At the HSE06 on r2SCAN geometries level, a Ga atom (with a share of the trapped electrons; neighbours O at 1.82, 1.86 and 1.90 Å; nearest metal In at 2.60 Å; 3.54 Å from the defect) at an O vacancy holding one H (charge -1; as H on metal; the missing O was bonded to 1 In, 1 Ga and 1 Zn; nearest metals Zn at 1.8 Å, In at 2.3 Å, Ga at 2.8 Å, Zn at 3.2 Å and Ga at 3.5 Å) in a-InGaZnO (In:Ga:Zn = 1:3:2) (remark: such values missed their lab check; a learned potential made the glass; metals trap two of the electrons, and in HSE06 such forms are almost never as stable as charge +1; includes a lasting rearrangement of the glass; the sign means little, as η is near 1) shows a C_Q (e²qQ/h) of ⁷¹Ga of 13.3 MHz and an EFG tensor asymmetry of 0.96.